amorphous InGaZnO4 with 6.9 OH per nm², band of the bend of OH bonded to Ga and In (the higher in wavenumber of 2 such; one mode per cell) at the reacting site before the step O-H* + O-SiH2(NHtBu)* → (O)2SiH2* + tBuNH2 (earlier: SiH2(NHtBu)2 binds at O-H and loses NHtBu as tBuNH2), 1.2 nm² cell
functional: r2SCAN+rVV10
remark: such values missed their lab check in r2SCAN+rVV10; one small patch, and a learned potential made the glass
harmonic normal-mode frequency: 1148 cm-1
harmonic wavenumber with deuterium substituted for hydrogen: 852 cm-1

hydroxylated (001) face of monoclinic-phase ZrO₂ with bridge-bonded OH at an areal density of 7.5 nm⁻², band of the symmetric Mo-O stretch of O bonded to Mo and two Zr (mixed with the skeletal bend at Zr bonded to seven O; skeletal bend at Zr bonded to six O; one mode per cell) at the reacting site after the step O-H* + MoO2Cl2 → O-MoO2Cl* + HCl, supercell cross-section 1.1 nm²
functional: rev-vdW-DF2
remark: such values missed their lab check in r2SCAN+rVV10; the product may have lower forms; less sure, as it couples to atoms that were held
harmonic normal-mode frequency: 624 cm-1

hydroxylated α-cristobalite SiO₂(101) (single silanols, 4.9 OH/nm²), band of the rock of CH2 bonded to C and N (mixed with the rock of CH3 bonded to C; the lower in wavenumber of 2 such; 2 modes per cell) at the reacting site after the step O-SiMe3* + SiH2(NEt2)2 → O-SiH2(NEt2)* + SiMe3(NEt2) (earlier: SiMe3(NMe2) binds at O-H and loses NMe2 as HNMe2), supercell cross-section 1.6 nm²
functional: r2SCAN+rVV10
remark: such values missed their lab check in r2SCAN+rVV10; the product may have lower forms
intensity-weighted average harmonic wavenumber: 787 cm-1
harmonic wavenumber with deuterium substituted for hydrogen: 586 cm-1

Ru(0001), with a quarter layer of O in hcp hollows (2×2), band of the rock of CH3 bonded to Ru (2 modes per cell) at the reacting site after the step Pt(MeCp)Me3 → Pt(MeCp)Me2* + Me*, 1.0 nm² cell
functional: PBEsol
remark: such values missed their lab check in r2SCAN+rVV10; the product may have lower forms
intensity-weighted average harmonic wavenumber: 658 cm-1

(2×1) Si(001) with H termination everywhere else, band of the Ge-B stretch of BH2 bonded to Ge and Si (mixed with the wag of BH2 bonded to Ge and Si; bend of SiH bonded to B and two Si; the higher in wavenumber of 2 such; one mode per cell) at the reacting site after the step BH3(g) → BH2* + H* (at the two atoms of one dimer (bare Si and bare Ge)), supercell cross-section 2.4 nm²
functional: r2SCAN+rVV10
remark: other bonds also changed, which the equation doesn't show; the product may have lower forms
harmonic normal-mode frequency: 607 cm-1

zinc-blende ZnS, V_S-Hᵢ complex, charge -1, C2v symmetry, local vibrational mode: the highest of 3, an asymmetric Zn-H-Zn stretch
functional: PBEsol at r2SCAN's lattice
remark: the cell may be too small; rough, as the stretch pulls hard on its neighbours
harmonic vibrational frequency (64-site supercell, single k-point): 1478 cm-1

ordered Hf₀.₅Zr₀.₅O₂ in #7, W_Hf-Hᵢ complex, polar orthorhombic phase, Hf and Zr in alternate (001) planes, charge 0, C1 symmetry, local vibrational mode: the 2nd highest of 3
functional: RPBE at r2SCAN's lattice
mode frequency (harmonic): 1228 cm-1

hydroxylated alpha-Al₂O₃ (0001) carrying 15.3 × 10¹⁴ bridging OH/cm², band of the Al-O stretch of OH bonded to two Al (2 modes per cell) at the reacting site after the step O-H* + Si(nPr)Cl3 → O-Si(nPr)Cl2* + HCl, supercell cross-section 1.4 nm²
functional: PBEsol
remark: such values missed their lab check in r2SCAN+rVV10; the product may have lower forms; less sure, as it couples to atoms that were held
intensity-weighted average harmonic wavenumber: 669 cm-1